Computed values

| Crystal | Space group | System | Theory | Remark | Result |
|---|---|---|---|---|---|
| diamond cubic Si | #227 | single vacancy (V(Si)), charge +1, spin 1/2, about D2d symmetry, nucleus: Si with 4 Si at 2.35 to 2.39 Å, 3.9 Å from the atom with the most spin, mean of 8 alike | HSE06 | the ground state is unsure; may not be the lowest state of this charge; not fully relaxed; not the lowest state that a search found; the isotropic part lacks core polarization | isotropic ²⁹Si hyperfine coupling a -9.13 MHz; axial ²⁹Si hyperfine coupling b (A∥ = a + 2b) -2.02 MHz |
| α-cristobalite SiO₂(101) surface with 4.9 single silanol groups per nm² | - | O atom (in C2H6InO3; bonded to C and O) of the adsorbed product of the step O-InMe2* + O3 → O-InMe(CH2-OOOH)* (earlier: InMe3 binds at O-H and loses Me as CH4), adsorbed at a surface density of 0.61 × 10¹⁴ per cm² | r2SCAN ΔSCF on r2SCAN+rVV10 geometries | not checked against measurements; the product may have lower forms | core-level O 1s binding-energy shift (relative to O bonded to O in gaseous O3) -2.59 eV; initial-state part of the O 1s shift (relative to O bonded to O in gaseous O3) -0.92 eV; final-state (screening) part of the O 1s shift (relative to O bonded to O in gaseous O3) -1.67 eV |
| Y_Hf–V_O pair at the 180° (010) DW in polar o-phase Hf₀.₅Zr₀.₅O₂ (Pca2_1) | - | tetragonal displacement pattern kept, polar layers unshifted, cations ordered on alternate (001) planes, +1 charge state, defect at (x, y, z) = (0, 0, 0) and (0.25, -0.25, 0.25) of the nonpolar parent cell, 3-fold O site, areal defect density 1/(53 Å²) on the wall, which moves with no O leaving its cation tetrahedron | r2SCAN on r2SCAN+rVV10 geometries | not checked against measurements; the wall slides freely from some places; a well on the path isn't counted; uncorrected for its images' field, which can attract the wall | highest overall climb for the wall to pass the defect (easier direction) 0.577 eV; highest overall climb for the wall to pass the defect (harder direction) 0.640 eV |
| HF-assisted hydrolysis of the Si–Ge bond in the SiGe cluster model Si(GeH₃)(OH)₂-GeH₃ in aqueous solution | - | 3 additional explicit water molecules, 1 M etchant, associative pathway, not the lowest path found | r2SCAN-D4/SMD//B3LYP-D4 | this method missed its lab check; ωB97M-V's barriers for Ge and SiGe are far above those from measured etch rates | Gibbs energy barrier at 25 °C (largest rise from the reactants or any minimum reached first) 80.4 kJ/mol |
| product complex of the gas-phase silylation RuCp2 + SiH4 → Ru(SiH3)Cp + CpH | - | spin-zero state | PBE0-D3(BJ)//ωB97X-D3(BJ) | not checked against measurements | enthalpy at 298 K relative to the separated reactants 32.9 kJ/mol |
| amorphous In-Ga-Zn oxide (In:Ga:Zn = 3:1:1) | - | In atom (neighbours O at 2.13, 2.14, 2.17, 2.19, 2.29 and 2.37 Å; nearest metal In at 3.32 Å; 3.05 Å from the defect) at interstitial H (charge +1; as a hydroxyl; nearest metals Zn at 2.5 Å, In at 2.7 Å, Zn at 2.7 Å, In at 2.8 Å and Zn at 2.8 Å) | HSE06 ΔSCF on r2SCAN geometries | not checked against measurements; a learned potential made the glass; without the cell's charged background, about 0.2 eV higher per unit of positive charge | core-level In 3d binding-energy shift (relative to its element's mean in the defect-free film) 0.09 eV |
| aqueous conversion of [Ta(H3SiO4)(OH)4(H2O)] (distorted octahedral, singlet, ligand bound by 1 O, protonated at O ×3) to [Ta(H3SiO4)(OH)4] (trigonal bipyramidal, singlet, ligand bound by 1 O, protonated at O ×3) | - | balanced by liquid water; ligand, in any protonation state: silicate | LC-ωPBE-D3(BJ)/SMD//B3LYP-D4 with no outer waters | not checked against measurements | standard Gibbs energy change at 25 °C 16.8 kJ/mol |
| BaF₂ surface with (111) orientation | - | reaction Ba(acac)2* → Ba vacancy + Ba(acac)2(g) at a top Ba atom (originally bonded to 7 F), 1.48 nm² slab cell | HSE06-D3(BJ)//r2SCAN+rVV10 | not checked against measurements | desorption energy of the etch product 5.02 eV |
| reaction Me-amd* → CH3NC(CH3)NCH2* + H* on Ru(10-11) | - | Me-amd: N,N'-dimethylacetamidinate | RPBE//rev-vdW-DF2 | not checked against measurements | reaction energy (each species adsorbed separately) -0.38 eV |
| gaseous SbOF2 | - | name: difluorooxoantimony | ωB97M-V//ωB97X-D3(BJ) | not checked against measurements | vertical ionization energy 11.63 eV; vertical electron affinity 3.39 eV; adiabatic electron affinity 3.81 eV; anion vertical detachment energy 4.16 eV |
| gas-phase dissociative ionization e⁻ + ZnCl(NMe2) → ZnCl⁺ + NMe2 + 2 e⁻ | - | - | CCSD(T)//ωB97X-D3(BJ) | not checked against measurements | thermochemical threshold energy at 0 K 11.95 eV |
| CHCCH adsorbate on Mo(110) | - | - | r2SCAN+rVV10//rev-vdW-DF2 | the same calculation in rev-vdW-DF2 missed its lab check | formation energy (against CH4(g) and H2(g)) 2.25 eV |
| gas-phase reaction GaMe2Cl + NH3 → GaMeCl(NH2) + CH4 | - | - | CCSD(T)//PBE0-D3(BJ) | not checked against measurements; the barrier from the reactants' complex may be much higher | activation enthalpy at 298 K (one step, from separated reactants) 84.0 kJ/mol |
| m-HfO₂ | - | Ag-on-Hf substitution (Ag(Hf)), most favourable atomic arrangement for each defect charge | DD-r2SCAN | not checked against measurements | relaxation volume (charge -1, Fermi level at the valence band top) 3.0 Å³; relaxation volume (charge -1, Fermi level at the conduction band bottom) 1.7 Å³; slope of the formation energy with tensile biaxial strain in the (001) plane (charge -1, Fermi level at the valence band top) -134 meV/%; slope of the formation energy with tensile strain under uniaxial stress along [100] (charge -1, Fermi level at the valence band top) -23 meV/% |
| hydroxylated bixbyite In2O3(111), with 3.4 bridging OH per nm² | - | band of the O-H stretch of OH bonded to two In (3 modes per cell), 1.8 nm² cell | r2SCAN+rVV10 | not checked against measurements | infrared intensity (per cell, field normal to the surface) 37 km/mol |
| the gas-phase protolysis Rh(CH2CHCH2)(CO)2 + CH3OH → Rh(CH3O)(CO)2 + CH3CHCH2 | - | - | r2SCAN-D4//ωB97X-D3(BJ) | the same calculation in ωB97M-V missed its lab check on activation energies; the saddle lies below the separated products | activation enthalpy at 298 K (from separated reactants, singlet path) 27.6 kJ/mol |